## regular Si atom (as a self-trapping site) near the interface of nitrided SiO2 on Si(001), 1.3 Å into the amorphous SiO2 from interface 1, at a site bonded to 2 N + 2 O, Fermi level at the VBM of Si
HISS results
remark: one site in one model; not checked against measurements
formation energy from the neutral site as built, charge 0: 0.00 eV

## regular Si atom (as a self-trapping site) near the interface of SiO2 on Si3N4, 5.4 Å into the amorphous Si3N4 from interface 1, at a site bonded to 4 N, Fermi level at the VBM of amorphous Si3N4
HISS results
remark: one site in one model; the carrier is trapped on other atoms nearby; not checked against measurements
formation energy from the neutral site as built, charge -1: 3.87 eV

## normal Si-Si linkage near the interface of Si-lattice-matched strained Si₀.₅Ge₀.₅(001) with SiO₂, 1.5 Å into the Si0.5Ge0.5 from interface 1, at a site bonded to 1 Ge + 1 O + 2 Si, Fermi level at the VBM of Si0.5Ge0.5
HSE06 results
remark: one site in one model; not checked against measurements
formation energy from the neutral site as built, charge +2: 2.16 eV
formation energy from the neutral site as built, charge 0: 0.00 eV
formation energy from the neutral site as built, charge -1: 0.86 eV